* InSe2 (#12): r2SCAN+rVV10 density 5.78 g/cc, formation energy ΔE_cp relative to the most competing phases 49 meV per atom, cohesive energy (E_coh) 3.20 eV atom⁻¹
* NbMg2N3 (#15): HSE06 hybrid DFT average volume per atom 10 Å³/atom
* ThIrGa (P-62m): r2SCAN meta-GGA average volume per atom 21 Å³/atom
* In4CdAs4Se (#160): HSE06 hybrid DFT theoretical band gap 0.4 eV
* Sn3RbTe4 (#65): r2SCAN+rVV10 total magnetic moment per atom 0.0 μ_B/atom
* Mg2BN2Br (#15): r2SCAN meta-GGA shear modulus of elasticity 31 GPa, Young's modulus (Y) 82 GPa
* NaGeAs (#186): r2SCAN meta-GGA compression modulus 39 GPa
* V5Se4 (#12): r2SCAN meta-GGA shear modulus of elasticity 42 GPa, Young's modulus (Y) 102 GPa